Simulation summary

Calculations on orthorhombic GdScO₃(001) on a cubic Ge(110) substrate with r²SCAN+rVV10 yield an ideal work of separation of 1.56 J m⁻², a shortest interatomic distance across the interface of 1.93 Å and an interface dipole of -1.40 eV.
Calculations on cubic Pb(110) on an orthorhombic AlGaN₂(100) [wurtzite (11-20)] substrate, coincidence cell 3 with r²SCAN+rVV10 (remark: this method failed a lab check: work of separation) yield an ideal work of separation of 0.723 J m⁻².
Calculations on Mo(110)/TaN-terminated ε-TaN-type TaN(0001) with r²SCAN+rVV10 yield an ideal work of separation of 3.88 J m⁻², a W_adh (upper limit 2 × metal surface energy) of 3.88 J m⁻², a Young's contact angle of 81.3 degrees and an interface distance d_int of 1.91 Å.
Calculations on cubic Rb₂O(111) on a hexagonal Na₃P(0001) substrate, coincidence cell 2 with r²SCAN+rVV10 yield an ideal work of separation of 0.523 J m⁻², a shortest interatomic distance across the interface of 2.20 Å and an interface dipole of -1.41 eV.
With r²SCAN+rVV10, we obtain for cubic CaO(100) on a cubic GaN(110) substrate an ideal work of separation of 0.877 J m⁻², a shortest interatomic distance across the interface of 1.96 Å and an interface dipole of -1.97 eV.
With r²SCAN+rVV10, we obtain for tetragonal In(001) on an orthorhombic BiVO₄(010) substrate (remark: this method failed a lab check: work of separation) an ideal work of separation of 0.561 J m⁻².
Calculations on orthorhombic CaSnO₃(010) on a cubic Ba₂MgWO₆(100) substrate with r²SCAN+rVV10 yield an ideal work of separation of 2.77 J m⁻², a shortest interatomic distance across the interface of 2.03 Å and an interface dipole of 2.45 eV.
Calculations on cubic LiCl(100) on a monoclinic In₂Ge₂O₇(010) substrate with r²SCAN+rVV10 yield an ideal work of separation of 1.04 J m⁻², a shortest interatomic distance across the interface of 1.88 Å and an interface dipole of 0.245 eV.
With r²SCAN+rVV10, we obtain for cubic NaI(100) on a hexagonal MnTe(101̄0) substrate an ideal work of separation of 0.165 J m⁻², a shortest interatomic distance across the interface of 3.63 Å and an interface dipole of -0.0218 eV.
Calculations on hexagonal V₂AlC(0001) on a cubic AlSb(110) substrate with r²SCAN+rVV10 (remark: this method failed a lab check: work of separation) yield an ideal work of separation of 2.72 J m⁻².
Calculations on Fm-3m MgO(100) on P-4m2 AlInAs2(001) [zincblende (100)] with r²SCAN+rVV10 yield an ideal work of separation of 0.650 J m⁻², a shortest interatomic distance across the interface of 2.30 Å and an interface dipole of -1.32 eV.
Calculations on hexagonal Ti(0001) on a 4H SiC(0001)B substrate, coincidence cell 4 with r²SCAN+rVV10 (remark: this method failed a lab check: work of separation) yield an ideal work of separation of 6.48 J m⁻².
With r²SCAN+rVV10, we obtain for Pm-3m BaNbO3(100) on Fm-3m VN(100), fit 2 an ideal work of separation of 1.50 J m⁻², a shortest interatomic distance across the interface of 2.08 Å and an interfacial contact potential of -1.35 eV.
Calculations on cubic BaSnO₃(100) on a monoclinic V₂Se₉(110) substrate with r²SCAN+rVV10 yield an ideal work of separation of 0.710 J m⁻², a shortest interatomic distance across the interface of 1.68 Å and an interface dipole of -0.447 eV.
Calculations on cubic Pt(111) on a tetragonal Ta₂Ni(110) substrate with r²SCAN+rVV10 yield an ideal work of separation of 6.32 J m⁻², a shortest interatomic distance across the interface of 2.58 Å and an interfacial contact potential of 1.80 eV.
With r²SCAN+rVV10, we obtain for orthorhombic V₃B₄(110) on a cubic BaSnO₃(100) substrate, coincidence cell 2 (remark: this method failed a lab check: work of separation) an ideal work of separation of 2.48 J m⁻².
Calculations on P21/m Ta2Se3(10-1) on Fm-3m Rb2Te(110) with r²SCAN+rVV10 (remark: this method failed a lab check: work of separation) yield an ideal work of separation of 0.393 J m⁻².
With r²SCAN+rVV10, we obtain for hexagonal Co(0001) on a cubic PdAs₂(111) substrate an ideal work of separation of 2.78 J m⁻², a shortest interatomic distance across the interface of 2.29 Å and an interfacial contact potential of 0.144 eV.
With r²SCAN+rVV10, we obtain for monoclinic ScAl₃N₄(010) [wurtzite (11-20)] on a monoclinic Nb₂O₅(100) substrate an ideal work of separation of 2.60 J m⁻², a shortest interatomic distance across the interface of 1.83 Å and an interface dipole of -2.03 eV.
With r²SCAN+rVV10, we obtain for P-4m2 AlInP2(100) [zincblende (110)] on I4/m Ba2CaWO6(101), fit 4 an ideal work of separation of 1.10 J m⁻², a shortest interatomic distance across the interface of 1.71 Å and an interface dipole of 3.45 eV.
Calculations on cubic CdS(110) on a tetragonal AlInAs₂(100) [zincblende (110)] substrate with r²SCAN+rVV10 yield an ideal work of separation of 1.56 J m⁻², a shortest interatomic distance across the interface of 2.31 Å and an interface dipole of -0.123 eV.
With r²SCAN+rVV10, we obtain for Fm-3m Rh(110) on Pnma TiSi(001), fit 2 an ideal work of separation of 4.67 J m⁻², a shortest interatomic distance across the interface of 2.19 Å and an interfacial contact potential of 0.753 eV.
Calculations on trigonal MgI₂(0001) on a tetragonal HfO₂(101) substrate with r²SCAN+rVV10 yield an ideal work of separation of 0.258 J m⁻², a shortest interatomic distance across the interface of 3.40 Å and an interface dipole of -0.117 eV.
Calculations on P-6m2 ZrTe(10-10) on F-43m ZnS(100) with r²SCAN+rVV10 (remark: this method failed a lab check: work of separation) yield an ideal work of separation of 0.483 J m⁻².